DFT results

InGaZnO4 in the amorphous state, Zn atom (bonded to 3 O and 1 H; to 4 O without the defect; 1.73 Å from the defect) at interstitial H (charge -1; as H on metal; nearest metals Zn at 1.7 Å, Zn at 1.7 Å, Zn at 2.6 Å, Zn at 2.8 Å and Zn at 3.3 Å) | r2SCAN meta-GGA (remark: not checked against measurements; a learned potential made the glass; usually not the lowest form at this charge; includes a lasting rearrangement of the glass; without the cell's charged background, about 0.2 eV higher per unit of positive charge; with the core hole its sign may differ) | ΔEB(Zn 1s, initial state) with respect to the pristine-film Zn average: 0.33 eV | initial-state contribution to the Zn 1s binding energy shift, referenced to the same atom with no defect present: 0.43 eV
amorphous ternary oxide containing indium and zinc in a mole ratio of 1 to 3, Zn atom (bonded to 4 O; 3.64 Å from the defect) at an O vacancy holding one H (charge -1; as H on metal; the missing O was bonded to 1 In and 3 Zn; nearest metals Zn at 2.0 Å, Zn at 2.1 Å, Zn at 2.4 Å, In at 2.5 Å and Zn at 3.1 Å) | r2SCAN meta-GGA (remark: not checked against measurements; a learned potential made the glass; it may ionize in a larger cell; metals trap two of the electrons, and in HSE06 such forms are almost never as stable as charge +1; includes a lasting rearrangement of the glass; without the cell's charged background, about 0.2 eV higher per unit of positive charge; with the core hole its sign may differ) | ΔEB(Zn 1s, initial state) with respect to the pristine-film Zn average: -0.16 eV | initial-state contribution to the Zn 1s binding energy shift, referenced to the same atom with no defect present: -0.02 eV
amorphous ternary oxide containing indium and zinc in a mole ratio of 2 to 1, Zn atom (bonded to 4 O; 2.45 Å from the defect) at interstitial H (charge +1; as a hydroxyl; nearest metals Zn at 2.4 Å, Zn at 2.5 Å, In at 2.6 Å, In at 2.7 Å and In at 2.9 Å) | r2SCAN meta-GGA (remark: not checked against measurements; a learned potential made the glass; without the cell's charged background, about 0.2 eV higher per unit of positive charge; with the core hole its sign may differ) | ΔEB(Zn 1s, initial state) with respect to the pristine-film Zn average: 0.45 eV | initial-state contribution to the Zn 1s binding energy shift, referenced to the same atom with no defect present: 0.14 eV
amorphous indium gallium zinc oxide with an atomic ratio of In:Ga:Zn = 1:4:1, Zn atom (bonded to 5 O; 3.47 Å from the defect) at an O vacancy (charge 0; the missing O was bonded to 3 Ga; nearest metals Ga at 1.5 Å, Ga at 1.7 Å, Ga at 2.3 Å, Ga at 3.1 Å and Zn at 3.1 Å) | r2SCAN meta-GGA (remark: not checked against measurements; a learned potential made the glass; with the core hole its sign may differ) | ΔEB(Zn 1s, initial state) with respect to the pristine-film Zn average: -0.04 eV | initial-state contribution to the Zn 1s binding energy shift, referenced to the same atom with no defect present: -0.11 eV